Simulation summary

| Crystal | System | Functional | Remark | Electron affinity [eV] |
|---|---|---|---|---|
| GeSSe | sheet, -2.4% uniaxial strain in its plane, at right angles to a shortest lattice vector | DFT-HSE06 | doubtful | 5.6 |
| BiSbS3 | atomically thin sheet, lattice parameters set to BiSbSe3 values | DFT-HSE06 | doubtful | 5.5 |
| lead(II) oxide | atomically thin sheet, both in-plane lattice constants changed by +1.5% | DFT-PBEsol | - | 2.2 |
| Zr2P2ClBr | atomically thin sheet | DFT-PBEsol | doubtful | 4.0 |
| NiIBr | atomically thin sheet, both in-plane lattice constants changed by +4% | DFT-PBEsol | doubtful | 4.9 |
| antimony selenide | atomically thin sheet | rSCAN | - | 4.5 |
| indium monotelluride | atomically thin sheet | DFT-PBEsol | - | 3.9 |
| LiBiCl4 | atomically thin sheet, both in-plane lattice constants changed by +1.5% | DFT-PBE | - | 4.7 |
| In2Ga2SSe3 | atomically thin sheet, both in-plane lattice constants changed by +1.5% | HSE06@PBE | doubtful | 4.1 |
| BiAsSeTe2 | atomically thin sheet | DFT-PBEsol | - | 4.6 |
| In6Se5S | atomically thin sheet, both in-plane lattice constants changed by +1.2% | DFT-PBEsol | - | 4.5 |
| Ge4SSeTe2 | sheet | DFT (LDA) | doubtful | 4.0 |
| InS | sheet, on the lattice of InSe | HSE06@PBE | - | 4.9 |
| ordered HfS1.5Se0.5 | atomically thin sheet | PBE+SOC | - | 5.1 |
| indium oxychloride | atomically thin sheet | WC | - | 4.9 |
| MoSeTe | atomically thin sheet, both in-plane lattice constants changed by +1.2% | DFT (LDA) | doubtful | 4.5 |
| tungsten disulfide | atomically thin sheet, both in-plane lattice constants changed by -0.8% | DFT-r2SCAN | - | 3.8 |
| Ge2SbScSe5 | atomically thin sheet, both in-plane lattice constants changed by +1% | DFT-r2SCAN | doubtful | 4.2 |
| titanium disulfide | atomically thin sheet | DFT-r2SCAN | - | 5.8 |
| HfZrTiSe6 | atomically thin sheet, both in-plane lattice constants changed by -0.75% | DFT-HSE06 | doubtful: the step to a band edge, which was taken from another method's bands, may not hold here | 5.0 |
| molybdenum trioxide | atomically thin sheet, both in-plane lattice constants changed by +2.4% | revTPSS | - | 6.3 |
| MoW3S2Se6 | atomically thin sheet | DFT-PBEsol | doubtful | 3.9 |
| GeSb2S4 | sheet, -0.5% biaxial strain in its plane | rev-vdW-DF2 | doubtful | 6.0 |
| In4TeSe2S | atomically thin sheet | PBE+D4 | doubtful | 4.2 |
| Sn3S2Se4 | atomically thin sheet, both in-plane lattice constants changed by +1.6% | DFT-r2SCAN | doubtful | 5.2 |
| tungsten diselenide | atomically thin sheet, lattice parameters set to WS2 values | HSE06@PBE | - | 3.2 |
| Bi3SbTe6 | sheet, +1.2% biaxial strain in its plane | DFT-PBEsol | - | 4.6 |
| vanadium diselenide | atomically thin sheet | DFT-HSE06 | - | 5.2 |
| molybdenum ditelluride | atomically thin sheet | DFT (LDA) | - | 3.9 |
| ZrSnS4 | atomically thin sheet | DFT-HSE06 | - | 6.1 |
| SnSSe | atomically thin sheet, +1.5% in-plane uniaxial strain perpendicular to the shortest lattice vector | HSE06@PBE | - | 5.2 |
| gallium telluride | atomically thin sheet | rev-vdW-DF2 | - | 4.0 |